First-principles data

Hf4N3 [C2/m, #12] by GGA-PBEsol → wavenumber of the lowest-lying optical phonon at the Brillouin zone centre (negative if imaginary) 122.4 1/cm
lithium tantalate [Pnma, #62], at a pressure of 3 GPa by GGA-PBEsol → effective mass of electrons 1.03 m_0
distrontium iridium tetroxide [I4/mmm, #139] by RPA@r2SCAN → formation energy -2.12 eV atom⁻¹
HfSn2TiS8 [C2/m, #12] by PET-OMAD-S (machine-learned potential) → Hill-averaged shear modulus G_H 25.59 GPa, polycrystalline Young's modulus (Hill) 63.29 GPa, VRH Poisson's ratio 0.236, speed of sound (longitudinal, polycrystalline) 4.031 km/s, isotropic aggregate V_S 2.369 km/s, Debye temperature from elastic wave velocities 279.6 K
In2Pb [Fm-3m, #225] by vdW-DF-cx → average Fermi velocity 6.832 10⁵ m/s, elastic stiffness constant C11 36.22 GPa, elastic stiffness constant C12 34.45 GPa, elastic stiffness constant C44 0.14 GPa
CsMg3ZnPAs2 [Pmm2], -1.5% biaxial strain in the (010) plane, other dimensions held by HSE → calculated minimum direct band gap 1.618 eV, directionally averaged hole effective mass (harmonic mean) 0.414 m_0, median of the optical transition energies 4.789 eV
Xe [Fm-3m], at 4 GPa by HSE06+BSE → ground-state direct-exciton binding energy 0.578 eV, lowest dipole-allowed exciton energy 6.976 eV, BSE refractive index at 589 nm 1.897; vs experiment: Xe (solid, Fm-3m) at ambient pressure: exciton binding energy = 1 eV (Frenkel exciton, gap minus lowest exciton energy), refractive index = 1.443 (at 546.1 nm, solid at the triple point)
C2Br6Zn [P21/c], at 2 GPa by HSE06+D3 → calculated VBM–CBM gap 3.40 eV
Ga2Bi2Se5 [P-3m1, #164] by r2SCAN+rVV10 → formation energy -0.39 eV atom⁻¹
Sr2CuO2I [R-3m, #166], (0001)-plane biaxial strain: -0.8% by GGA-PBEsol → strain energy per atom 1.115 meV per atom, average in-plane stress (tensile positive) -0.822 GPa
Li2Bi2O2SSe [P4mm] by HSE06+D3 → calculated minimum direct band gap 2.382 eV
Pd5Si [P-62m, #189] by MVS → electronic DOS in a window of about ±0.2 eV centered on the Fermi energy 0.633 states/eV per atom
LiNbIrAl [P-42m, #111] by DFT-LDA → calculated VBM–CBM gap 0.00 eV
chalcopyrite CdSnP2 [I-42d], -2% biaxial strain in the (100) plane by HSE → volume 25.0 Å³ per atom
TaCrIr6 [P4/mmm, #123] by GGA-PBEsol → bulk elastic modulus 349 GPa
NbRh4Al [F-43m] by r²SCAN → bulk elastic modulus 231 GPa